Compound, Space group, System, Theory, Remark, Substitutional energy [eV]
LiBaSb, P6_3/mmc, "Na_Li, 1 of 8 replaced", HSE06, doubtful: it includes the strain energy of another functional's geometry, 0.55
D019 Ti3In, P63/mmc, "Na substituting for Ti, 1 in 18", r2SCAN+SOC, -, 1.95